When gaseous TaCl5(py) (name: pentachloro(pyridine)tantalum) is calculated with binary-encounter-Bethe (BEB) theory on Hartree-Fock orbitals with an ωB97M-V threshold (remark: not checked against measurements; Hartree-Fock's electronic state may differ from DFT's), the total electron-impact ionization cross section at 100 eV is 28.9 Å², the total electron-impact ionization cross section at 200 eV is 22.9 Å², the total electron-impact ionization cross section at 500 eV is 13.4 Å² and the total electron-impact ionization cross section at 1000 eV is 8.10 Å².
When gaseous FeO2 (name: iron dioxide) is calculated with binary-encounter-Bethe (BEB) theory on Hartree-Fock orbitals with an ωB97M-V threshold (remark: not checked against measurements; its ionization threshold is unsure; Hartree-Fock's electronic state may differ from DFT's; a ground state's spin is unsure), the total electron-impact ionization cross section at 100 eV is 5.75 Å², the total electron-impact ionization cross section at 200 eV is 5.13 Å², the total electron-impact ionization cross section at 500 eV is 3.37 Å² and the total electron-impact ionization cross section at 1000 eV is 2.15 Å².
We ran binary-encounter-Bethe (BEB) theory on Hartree-Fock orbitals with an ωB97M-V threshold on gaseous FeF2 (name: iron difluoride) (remark: not checked against measurements; Hartree-Fock's electronic state may differ from DFT's) and found that its total electron-impact ionization cross section at 100 eV is 4.87 Å², its total electron-impact ionization cross section at 200 eV is 4.67 Å², its total electron-impact ionization cross section at 500 eV is 3.25 Å² and its total electron-impact ionization cross section at 1000 eV is 2.13 Å².
We ran binary-encounter-Bethe (BEB) theory on Hartree-Fock orbitals with an ωB97M-V threshold on gaseous ReO3(OMe) (name: methoxotrioxorhenium) (remark: not checked against measurements; Hartree-Fock's electronic state may differ from DFT's) and found that its total electron-impact ionization cross section at 100 eV is 11.0 Å², its total electron-impact ionization cross section at 200 eV is 9.60 Å², its total electron-impact ionization cross section at 500 eV is 6.08 Å² and its total electron-impact ionization cross section at 1000 eV is 3.80 Å².
When gaseous GeCl3(OSiMe3) (name: trichloro(trimethylsiloxy)germane) is calculated with binary-encounter-Bethe (BEB) theory on Hartree-Fock orbitals with an ωB97M-V threshold (remark: not checked against measurements), the total electron-impact ionization cross section at 100 eV is 23.3 Å², the total electron-impact ionization cross section at 200 eV is 18.3 Å², the total electron-impact ionization cross section at 500 eV is 10.7 Å² and the total electron-impact ionization cross section at 1000 eV is 6.42 Å².
We ran binary-encounter-Bethe (BEB) theory on Hartree-Fock orbitals with an ωB97M-V threshold on gaseous ZrCl3(OAc) (name: (acetato)trichlorozirconium) (remark: not checked against measurements; Hartree-Fock's electronic state may differ from DFT's) and found that its total electron-impact ionization cross section at 100 eV is 18.2 Å², its total electron-impact ionization cross section at 200 eV is 14.8 Å², its total electron-impact ionization cross section at 500 eV is 8.83 Å² and its total electron-impact ionization cross section at 1000 eV is 5.39 Å².
When gaseous OsO2F (name: fluorodioxoosmium) is calculated with binary-encounter-Bethe (BEB) theory on Hartree-Fock orbitals with an ωB97M-V threshold (remark: not checked against measurements; its ionization threshold is unsure; Hartree-Fock's electronic state may differ from DFT's), the total electron-impact ionization cross section at 100 eV is 7.31 Å², the total electron-impact ionization cross section at 200 eV is 6.52 Å², the total electron-impact ionization cross section at 500 eV is 4.22 Å² and the total electron-impact ionization cross section at 1000 eV is 2.66 Å².
We ran binary-encounter-Bethe (BEB) theory on Hartree-Fock orbitals with an ωB97M-V threshold on gaseous BHBr2 (name: dibromoborane) (remark: not checked against measurements) and found that its total electron-impact ionization cross section at 100 eV is 9.17 Å², its total electron-impact ionization cross section at 200 eV is 6.90 Å², its total electron-impact ionization cross section at 500 eV is 3.88 Å² and its total electron-impact ionization cross section at 1000 eV is 2.31 Å².